MnHfF6 [R-3, #148], Ta(Hf) defect, on 1 of 4 sublattice sites
functional: HSE06
remark: doubtful
computed widest band gap in the vicinity of the Fermi level: 3.255 eV
computed highest occupied to lowest unoccupied eigenvalue gap: 2.280 eV
total magnetization of the cell: 21 μ_B
largest on-site spin moment: 4.487 μ_B

MgMoRh2 [P4/mmm, #123], Cd(Mg) defect, on 1 of 8 sublattice sites
functional: HSE06
DOS near EF (about ±0.4 eV): 0.522 states/eV per atom